Computed values

When the (001) surface of ZrB12 (space group Fm-3m, cubic) (11.0 Å film) is calculated with r²SCAN, the nearest-neighbor distance averaged over all atoms is 1.747 Å, the height difference between the highest and lowest nuclei in the film is 9.727 Å and the min. internuclear distance is 1.640 Å. We ran HSE06+D3 on HfZr2S3Se3 (space group R3, rhombohedral) and found that its me* is 0.58 mₑ. When neutral V_Na (site 2 of 2) in Na2BeGeSe4 (space group I-4, tetragonal) (32-atom cell, from the pure elements) is calculated with r2SCAN+rVV10, the E_f is 3.33 eV. We ran r2SCAN+SOC on the (010) surface of PdAu2Sn4 (space group C2/m, monoclinic) (10.4 Å film) and found that its DOS near EF (about ±0.2 eV) is 0.421 states/eV per atom. We ran HSE06 on a slab model of the (010) surface of Cs2HOCl (about 9 Å thick (on the ordered crystal's own axes), with Tl for the outermost Cs) and found that its EA is 0.82 eV. We ran PBEsol on La_Sr in Sr2MgPd3Ge4 (space group C222, orthorhombic) (1 in 6) and found that its DOS near EF (about ±0.4 eV) is 0.480 states/eV per atom. When the (110) surface of Fe5Pt2Pd2Ni (space group P4mm) (3.7 Å film) is calculated with HSE12, the calculated energy band gap is 0.00 eV. We ran r2SCAN+D3(BJ) on Hf2Ta2CN3 (space group P-3m1, trigonal) and found that its E_form is -1.46 eV per atom. We ran LDA on Rb2SbF5 (space group Cmcm, orthorhombic) and found that its me* is 1.09 mₑ. We ran PBEsol on neutral V_Cu (site 2 of 3) in ZrCu7Al5 (space group Cm, monoclinic) (26-atom cell, from the pure elements) and found that its E_f is 1.59 eV. We ran optB86b-vdW on Fe substituting for Co (14-fold site) in Co5Al6 (space group C2/m) (1 in 15) and found that its DOS near EF (about ±0.4 eV) is 0.481 states/eV per atom. When a two-dimensional (2D) nanosheet of PbSnSSe (space group Pm, monoclinic) (1 layer) is calculated with r2SCAN+rVV10, the nearest-neighbor distance averaged over all atoms is 2.696 Å, the out-of-plane distance between the outermost atoms is 8.741 Å, the cell length a is 4.174 Å and the lattice constant b is 4.384 Å. When neutral Hf_Nb (site 2 of 2) in HfNb2V3N6 (space group P3m1, trigonal) (48-atom cell) is calculated with r²SCAN, the mean radial displacement of the defect's first coordination shell (positive outward) is 0.025 Å and the max. displacement of host atoms is 0.029 Å. We ran r²SCAN on Sc_Zr in ZrMoSi4C6 (space group Pmm2, orthorhombic) (1 in 4) and found that its substitution energy E_sub is -0.19 eV. We ran HSE06 on neutral V_Cu (4-fold site) in Ba2MgCu3As4 (space group P-4m2, tetragonal) (30-atom cell) and found that its DOS near EF (about ±0.4 eV) is 0.267 states/eV per atom. We ran HISS on the (010) surface of Sc2Se3 (space group P2_1/m, monoclinic) (13.3 Å film) and found that its EA is 4.10 eV. When neutral H_i in ordered Sc0.5Ga0.125Al0.375N (space group Cm, monoclinic) (32-atom cell) is calculated with MS-PBEl, the calculated widest band gap in the vicinity of the Fermi level is 2.479 eV and the calculated E_gap (HOMO-LUMO) is 0.000 eV. We ran PBEsol on the (110) surface of TiPt2Cu (space group P4/mmm) (4.6 Å film) and found that its work function Φ is 4.79 eV. We ran r2SCAN-L on the (110) surface of Sn2HgS3 (space group I4/mmm, tetragonal) (11.5 Å film) and found that its ionization potential (IP) is 4.38 eV. We ran LDA on the (010) surface of ordered Mg0.25Zn0.75S0.25Se0.75 (space group Cm, monoclinic) (4.0 Å film) and found that its EA is 3.41 eV. When Au_Co in TaCoCuAl (space group P4mm, tetragonal) (1 in 8) is calculated with r2SCAN+rVV10, the DOS near EF (about ±0.4 eV) is 0.591 states/eV per atom. When Y3CBi (space group P4/mbm, tetragonal) is calculated with OFR2, the calculated energy band gap is 0.00 eV. We ran PBEsol on Pb_In in ordered LaIr2In0.5Ga1.5 (space group P-4m2, tetragonal) (1 in 4) and found that its substitution energy E_sub is 0.75 eV. We ran MACE-MPA-0 (machine-learned potential) on Zr3Co2RhCu3Si6 (space group F222) and found that its E_form is -0.67 eV per atom.